amorphous indium-zinc oxide (1:2 In:Zn), O atom (bonded to 2 In and 2 Zn; 3.96 Å from the defect) at an O vacancy holding one H (charge +1; as H on metal; the missing O was bonded to 5 Zn; nearest metals Zn at 1.9 Å, Zn at 2.0 Å, Zn at 2.1 Å, Zn at 2.4 Å and Zn at 2.5 Å) by r²SCAN (remark: not checked against measurements; a learned potential made the glass; without the cell's charged background, about 0.2 eV higher per unit of positive charge; with the core hole its sign may differ) → initial-state ΔBE(O 1s) vs. the O mean in the defect-free film -0.09 eV, ΔEB(O 1s, initial state) with respect to the same site in the defect-free cell -0.06 eV
amorphous indium-gallium oxide (1:1 In:Ga), O atom (bonded to 1 In and 2 Ga; 2.06 Å from the defect) at an O vacancy (charge +2; the missing O was bonded to 1 In and 2 Ga; nearest metals Ga at 1.8 Å, In at 1.9 Å, Ga at 2.9 Å, Ga at 3.2 Å and In at 3.7 Å) by r²SCAN (remark: not checked against measurements; a learned potential made the glass; without the cell's charged background, about 0.2 eV higher per unit of positive charge; with the core hole its sign may differ) → initial-state ΔBE(O 1s) vs. the O mean in the defect-free film 0.21 eV, ΔEB(O 1s, initial state) with respect to the same site in the defect-free cell 0.62 eV
amorphous indium-gallium oxide (2:1 In:Ga), O atom (bonded to 2 In and 1 Ga; 3.00 Å from the defect) at an O vacancy (charge 0; the missing O was bonded to 2 In and 1 Ga; nearest metals Ga at 1.6 Å, In at 1.9 Å, In at 2.6 Å, Ga at 3.1 Å and In at 3.6 Å) by r²SCAN (remark: not checked against measurements; a learned potential made the glass; with the core hole its sign may differ) → initial-state ΔBE(O 1s) vs. the O mean in the defect-free film -0.12 eV, ΔEB(O 1s, initial state) with respect to the same site in the defect-free cell -0.13 eV
amorphous In-Ga-Zn oxide (In:Ga:Zn = 3:1:2), O atom (bonded to 3 In and 1 Zn; 2.79 Å from the defect) at an O vacancy (charge 0; the missing O was bonded to 4 In; nearest metals In at 2.0 Å, In at 2.1 Å, In at 2.2 Å, In at 2.6 Å and Ga at 3.5 Å) by r²SCAN (remark: not checked against measurements; a learned potential made the glass; includes a lasting rearrangement of the glass; with the core hole its sign may differ) → initial-state ΔBE(O 1s) vs. the O mean in the defect-free film 0.11 eV, ΔEB(O 1s, initial state) with respect to the same site in the defect-free cell 0.22 eV
In-Ga-Zn oxide (amorphous, 1:1:4 metal atomic ratio), O atom (bonded to 1 In and 3 Zn; 3.27 Å from the defect) at interstitial H (charge +1; as a hydroxyl; nearest metals Zn at 2.4 Å, Zn at 2.4 Å, Zn at 2.4 Å, Zn at 2.6 Å and In at 2.7 Å) by r²SCAN (remark: not checked against measurements; a learned potential made the glass; includes a lasting rearrangement of the glass; without the cell's charged background, about 0.2 eV higher per unit of positive charge; with the core hole its sign may differ) → initial-state ΔBE(O 1s) vs. the O mean in the defect-free film -0.33 eV, ΔEB(O 1s, initial state) with respect to the same site in the defect-free cell -0.01 eV
amorphous indium-gallium oxide (1:2 In:Ga), O atom (bonded to 1 In and 2 Ga; 3.60 Å from the defect) at interstitial H (charge -1; as H on metal; nearest metals Ga at 1.6 Å, Ga at 1.8 Å, Ga at 2.9 Å, Ga at 3.1 Å and In at 3.2 Å) by r²SCAN (remark: not checked against measurements; a learned potential made the glass; usually not the lowest form at this charge; includes a lasting rearrangement of the glass; without the cell's charged background, about 0.2 eV higher per unit of positive charge; with the core hole its sign may differ) → initial-state ΔBE(O 1s) vs. the O mean in the defect-free film -0.44 eV, ΔEB(O 1s, initial state) with respect to the same site in the defect-free cell -0.21 eV
In-Ga-Zn oxide (amorphous, 2:1:3 metal atomic ratio), O atom (bonded to 2 In, 1 Ga and 1 Zn; 2.78 Å from the defect) at an O vacancy (charge +2; the missing O was bonded to 2 In and 1 Zn; nearest metals In at 2.3 Å, In at 2.5 Å, Zn at 2.8 Å, Ga at 2.9 Å and Ga at 3.0 Å) by r²SCAN (remark: not checked against measurements; a learned potential made the glass; without the cell's charged background, about 0.2 eV higher per unit of positive charge; with the core hole its sign may differ) → initial-state ΔBE(O 1s) vs. the O mean in the defect-free film 0.83 eV, ΔEB(O 1s, initial state) with respect to the same site in the defect-free cell 0.23 eV
amorphous gallium-zinc oxide (1:5 Ga:Zn), O atom (bonded to 1 Ga and 3 Zn; 3.41 Å from the defect) at an O vacancy (charge 0; the missing O was bonded to 1 Ga and 3 Zn; nearest metals Ga at 1.5 Å, Zn at 1.6 Å, Zn at 2.7 Å, Zn at 2.8 Å and Zn at 3.1 Å) by r²SCAN (remark: not checked against measurements; a learned potential made the glass; with the core hole its sign may differ) → initial-state ΔBE(O 1s) vs. the O mean in the defect-free film 0.08 eV, ΔEB(O 1s, initial state) with respect to the same site in the defect-free cell -0.52 eV
amorphous In-Ga oxide (In:Ga = 3:1), O atom (bonded to 2 In and 1 Ga; to 3 In and 1 Ga without the defect; 3.36 Å from the defect) at interstitial H (charge +1; as a hydroxyl; nearest metals In at 2.7 Å, In at 2.7 Å, In at 2.8 Å, In at 2.9 Å and In at 3.0 Å) by r²SCAN (remark: not checked against measurements; a learned potential made the glass; includes a lasting rearrangement of the glass; without the cell's charged background, about 0.2 eV higher per unit of positive charge; with the core hole its sign may differ) → initial-state ΔBE(O 1s) vs. the O mean in the defect-free film -0.72 eV, ΔEB(O 1s, initial state) with respect to the same site in the defect-free cell -0.31 eV
amorphous gallium-zinc oxide (1:1 Ga:Zn), O atom (bonded to 1 Ga and 2 Zn; 3.47 Å from the defect) at an O vacancy (charge 0; the missing O was bonded to 4 Zn; nearest metals Zn at 1.8 Å, Zn at 1.8 Å, Zn at 1.9 Å, Zn at 3.0 Å and Ga at 3.3 Å) by r²SCAN (remark: not checked against measurements; a learned potential made the glass; with the core hole its sign may differ) → initial-state ΔBE(O 1s) vs. the O mean in the defect-free film -0.42 eV, ΔEB(O 1s, initial state) with respect to the same site in the defect-free cell -0.02 eV
amorphous gallium-zinc oxide (1:2 Ga:Zn), O atom (bonded to 2 Ga and 2 Zn; 2.93 Å from the defect) at interstitial H (charge -1; as a hydroxyl; nearest metals Ga at 2.5 Å, Zn at 2.6 Å, Ga at 2.7 Å, Zn at 2.7 Å and Zn at 2.7 Å) by r²SCAN (remark: not checked against measurements; a learned potential made the glass; metals trap two of the electrons, and in HSE06 such forms are almost never as stable as charge +1; without the cell's charged background, about 0.2 eV higher per unit of positive charge; with the core hole its sign may differ) → initial-state ΔBE(O 1s) vs. the O mean in the defect-free film 0.51 eV, ΔEB(O 1s, initial state) with respect to the same site in the defect-free cell 0.01 eV
amorphous In-Ga oxide (In:Ga = 1:5), O atom (bonded to 1 In and 2 Ga; 2.86 Å from the defect) at an O vacancy holding two H (charge 0; as two H on metals; the missing O was bonded to 1 In and 2 Ga; nearest metals Ga at 1.6 Å, Ga at 2.1 Å, In at 2.4 Å, Ga at 3.2 Å and Ga at 3.6 Å) by r²SCAN (remark: not checked against measurements; a learned potential made the glass; with the core hole its sign may differ) → initial-state ΔBE(O 1s) vs. the O mean in the defect-free film -0.25 eV, ΔEB(O 1s, initial state) with respect to the same site in the defect-free cell 0.08 eV
In-Ga-Zn oxide (amorphous, 4:1:1 metal atomic ratio), O atom (bonded to 2 In, 1 Ga and 1 Zn; 3.49 Å from the defect) at an O vacancy holding one H (charge -1; as H on metal; the missing O was bonded to 2 In, 1 Ga and 1 Zn; nearest metals In at 1.7 Å, Ga at 1.8 Å, Zn at 2.3 Å, In at 2.5 Å and Zn at 3.8 Å) by r²SCAN (remark: not checked against measurements; a learned potential made the glass; metals trap two of the electrons, and in HSE06 such forms are almost never as stable as charge +1; without the cell's charged background, about 0.2 eV higher per unit of positive charge; with the core hole its sign may differ) → initial-state ΔBE(O 1s) vs. the O mean in the defect-free film 0.27 eV, ΔEB(O 1s, initial state) with respect to the same site in the defect-free cell 0.10 eV
amorphous gallium-zinc oxide (2:1 Ga:Zn), O atom (bonded to 2 Ga and 1 Zn; 3.44 Å from the defect) at interstitial H (charge -1; as H on metal; nearest metals Ga at 1.5 Å, Zn at 2.2 Å, Ga at 2.7 Å, Ga at 3.2 Å and Zn at 3.7 Å) by r²SCAN (remark: not checked against measurements; a learned potential made the glass; usually not the lowest form at this charge; without the cell's charged background, about 0.2 eV higher per unit of positive charge; with the core hole its sign may differ) → initial-state ΔBE(O 1s) vs. the O mean in the defect-free film -0.52 eV, ΔEB(O 1s, initial state) with respect to the same site in the defect-free cell -0.18 eV
amorphous In-Ga-Zn oxide (In:Ga:Zn = 3:1:1), O atom (bonded to 2 In, 1 Ga and 1 Zn; to 1 In, 1 Ga and 1 Zn without the defect; 2.50 Å from the defect) at interstitial H (charge -1; as H on metal; nearest metals Ga at 1.8 Å, In at 1.9 Å, Zn at 3.0 Å, In at 3.4 Å and In at 3.4 Å) by r²SCAN (remark: not checked against measurements; a learned potential made the glass; usually not the lowest form at this charge; without the cell's charged background, about 0.2 eV higher per unit of positive charge; with the core hole its sign may differ) → initial-state ΔBE(O 1s) vs. the O mean in the defect-free film -0.04 eV, ΔEB(O 1s, initial state) with respect to the same site in the defect-free cell 0.05 eV
amorphous In-Ga-Zn oxide (In:Ga:Zn = 10:1:1), O atom (bonded to 4 In; 3.83 Å from the defect) at an O vacancy holding one H (charge -1; as H on metal; the missing O was bonded to 4 In; nearest metals In at 1.7 Å, In at 1.9 Å, In at 2.6 Å, In at 2.6 Å and In at 4.0 Å) by r²SCAN (remark: not checked against measurements; a learned potential made the glass; it may ionize in a larger cell; metals trap two of the electrons, and in HSE06 such forms are almost never as stable as charge +1; without the cell's charged background, about 0.2 eV higher per unit of positive charge; with the core hole its sign may differ) → initial-state ΔBE(O 1s) vs. the O mean in the defect-free film 0.34 eV, ΔEB(O 1s, initial state) with respect to the same site in the defect-free cell 0.13 eV